InP [F-43m], S on P's site at the P core of the 90° Shockley partial, Burgers vector 1/6⟨112⟩, line along ⟨110⟩, glide plane (111), core structure: glide set, with the double-period reconstruction, one defect per 16.7 Å of line by HSE06 on r²SCAN geometries (remark: the same calculation in r2SCAN missed its lab check in Si; includes the potential of a charged line, which depends on the cell) → binding energy to the dislocation (positive if they attract, Fermi level 0.55 eV above the valence band) -0.01 eV, binding energy to the dislocation (positive if they attract, Fermi level 1.35 eV above the valence band) 1.14 eV
H–Si(100)(2×1) with one Si–H bond per dimer atom, surface Si atom (bonded to H and 2 Si, and to N of the adsorbate; 0.1 Å above the adsorbate-free surface's top heavy atom; one of 2 alike) beside reacted NO (inserted into a surface Si-Si bond), at a coverage of 0.85/nm² by PBEsol ΔSCF on r²SCAN+rVV10 geometries (remark: its lab check passed, but had no case like this; other products may be lower) → core-level Si 2p3/2 binding energy (from the vacuum level of the adsorbate-free surface, calibrated to one measured line) 104.71 eV, core-level Si 2p3/2 binding-energy shift (relative to the substrate's own line) 0.72 eV